First-principles data

2H-tin(IV) sulfide (P-3m1), substitutional calcium impurity at the tin site, substitution level 1/9 by r2SCAN+D3(BJ) -> lattice parameter a 3.724 angstrom, lattice parameter c 5.642 angstrom, average distance from the dopant site to its 6 nearest neighbors 2.737 angstrom, volumetric strain based on volume per atom -1.830 %
Ru4Ag2CuNi5 (Cm) by PET-OMat-S (machine-learned potential) -> bulk modulus B 176 GPa
orthorhombic Sc4CuAg3O8 (Imm2) by r2SCAN meta-GGA -> calculated density 5.302 g/cm^3, mean nearest-neighbor separation 2.031 angstrom, lattice parameter a 3.218 angstrom, b lattice parameter 24.30 angstrom, lattice parameter c 5.566 angstrom, avg. distance from Cu to its 2 NNs 1.863 angstrom
tetragonal Ca3Cu2O4Br2 (I4/mmm) by DFT-LDA (remark: doubtful: it includes the strain energy of another functional's geometry) -> enthalpy of formation -2.25 eV atom⁻¹
monoclinic Zr2NiGeSi (C2/m) by HSE06 hybrid DFT -> enthalpy of formation -0.97 eV atom⁻¹
hexagonal KSrSb (P63/mmc) by r2SCAN meta-GGA -> lattice parameter a 5.831 angstrom, lattice parameter c 7.193 angstrom, calculated density 3.896 g/cm^3, mean nearest-neighbor separation 3.443 angstrom, minimum nearest-neighbour distance 3.366 angstrom
tetragonal TiTaNb (I4mm), (100) face, 4.9 Å slab by DFT (PBEsol) -> DOS near E_F (about ±0.2 eV) 1.142 states/eV per atom
orthorhombic ordered Sn0.4Ge0.2Si0.4 (Imm2) by DFT-LDA -> DOS near E_F (about ±0.4 eV) 0.084 states/eV per atom
AuGa2, (111)-oriented film, ca. 10 Å thick by rSCAN -> DOS near E_F (about ±0.2 eV) 0.417 states/eV per atom
tetragonal VPd7 (I4/mmm), (100) face, 5.8 Å slab by r2SCAN meta-GGA -> mean nearest-neighbor separation 2.659 angstrom, height difference between the highest and lowest nuclei in the film 4.032 angstrom, minimum nearest-neighbour distance 2.602 angstrom
monoclinic CaYAgS3 (P21/m), (100) face, 14.6 Å slab by r2SCAN meta-GGA -> E_vac − E_VBM 5.59 eV
orthorhombic CaIn2Te4 (Cccm) by DD-r2SCANH -> computed largest energy gap near the Fermi level 1.688 eV, computed highest occupied to lowest unoccupied eigenvalue gap 1.688 eV
trigonal Zr8Ga4CN3 (P-3m1), neutral vacancy on the gallium sublattice (site 2 of 2), 48-atom cell, μ_i = μ_i(pure element) by DFT (PBEsol) -> ΔE_f 2.86 eV
triclinic In5AlP4Sb2 (P1), substitutional ruthenium impurity at the indium site (site 1 of 5), substitution level 1/20 by HSE06 hybrid DFT -> computed largest energy gap near the Fermi level 0.657 eV, computed highest occupied to lowest unoccupied eigenvalue gap 0.000 eV
ilmenite nickel titanium oxide, substitutional lutetium impurity at the titanium site, substitution level 1/8 by r2SCAN meta-GGA (remark: not the ground state) -> net magnetic moment of the simulation cell (spin only) 15 Bohr magnetons, largest atomic spin magnetic moment 1.646 Bohr magnetons
Cs2LaRuO6 (I4/mmm) by N12 -> cell volume per atom 15.9 Å^3/atom